Computed values

Q: What does AMSET (on r²SCAN's bands) give for tetragonal Zn4SbAsI2 in #82 (light: lamp, lifetime: 1, gap: HSE06, bands: semilocal)?
A: The μn in the cell is 187.7 cm2/V·s and the hole mobility (μh) of the cell's absorber is 18.7 cm2/V·s.

Task: estimate the AMSET (on r²SCAN's bands) result for tetragonal Ba4As2Te in #81.
Answer: μn in the cell 19.0 cm2/V·s and hole mobility (μh) of the cell's absorber 14.3 cm2/V·s